DFT results

Formula	System	Method	Remark	C_Q(⁷¹Ga) [MHz]
amorphous InGaZnO4 (cooled at 270 K/ps)	Ga atom (bonded to 4 O; 3.62 Å from the defect) at interstitial H (charge +1; as a hydroxyl; nearest metals Ga at 2.4 Å, Zn at 2.6 Å, Ga at 2.6 Å, In at 2.7 Å and In at 2.7 Å)	HSE06 on r2SCAN geometries	such values missed their lab check; a learned potential made the glass	21.2